r2SCAN+rVV10 predicts that a single Mo adatom on Si(111), with one H on each top Si atom (including any reaction with the surface) (remark: this method missed its lab check; it reacts with the surface, and a lower structure may well be missing) has an adatom adsorption energy vs. free atom, sign chosen so that positive means bound of 2.42 eV.
r2SCAN gives a Ga atom (bonded to 5 O; 3.14 Å from the defect) at an O vacancy holding two H (charge +2; as one H on metal and a hydroxyl; the missing O was bonded to 3 In and 1 Zn; nearest metals In at 2.1 Å, In at 2.1 Å, In at 2.6 Å, Zn at 2.7 Å and Ga at 3.2 Å) in InGaZnO4 quenched into the amorphous state at 3 K ps⁻¹ (remark: not checked against measurements; a learned potential made the glass; without the cell's charged background, about 0.2 eV higher per unit of positive charge; with the core hole its sign may differ) an initial-state gallium 1s core-electron binding energy minus its mean value in the film without defects of 0.13 eV and a defect-induced initial-state shift in the Ga 1s binding energy of the same atom of 0.15 eV.